compound; space group; system; theory; remark; result
the reaction CCHC* → CHC* + C* on Si/Ti-terminated C54-TiSi2(131) (axes a < b < c); -; -; harmonic transition-state theory on RPBE//rev-vdW-DF2; the barrier may be too low, as DFT didn't follow the whole path; "decadic logarithm of the forward rate coefficient in s⁻¹ at 200 °C -2.9; decadic logarithm of the forward rate coefficient in s⁻¹ at 300 °C 0.0; decadic logarithm of the forward rate coefficient in s⁻¹ at 400 °C 2.1"
transition state of the gas-phase oxygen transfer MoO2I2 + CO → MoOI2 + CO2; -; on the singlet potential energy surface; ωB97X-D3(BJ); -; "length of the breaking Mo–O bond 1.80 Å; Mayer bond order (MBO) of the Mo–O bond being broken 1.28; d(C–O) of the forming bond 1.68 Å; C–O Mayer bond order (forming bond) 0.44"
alpha-quartz SiO2; P3221; silicon-site aluminum (Al_{Si}), most favourable atomic arrangement for each defect charge; DD-r2SCAN; not checked against measurements; defect relaxation volume for q = 0 9.2 Å^3
4H-SiC; P63mc; molybdenum interstitial (Mo_{i}), 4H polytype, charge 0, atom: Si with 4 C at 1.79 to 1.88 Å, 4.0 Å from the defect; HSE06 ΔSCF on r2SCAN geometries; "such values missed their lab check; the frozen core may make Si's shifts 10 to 20% too large"; "Si 2p XPS chemical shift vs. the equivalent site in the defect-free crystal -0.20 eV; Si 2p core-level binding energy shift relative to the average over Si sites in the perfect crystal -0.22 eV"